First-principles data

| formula | case | theory | remark | CTL (+1/-1) relative to the o-Hf₀.₅Zr₀.₅O₂ VBM [eV] |
|---|---|---|---|---|
| interstitial H near the orthorhombic Hf₀.₅Zr₀.₅O₂(100)/amorphous SiO₂ interface | site in a-SiO₂ at 0.9 Å from interface no. 1, bound to 1 O in the +1 state and to 1 Si in the -1 state | r²SCAN | one site in one model; the same calculation in HSE06 missed its lab check | 3.18 |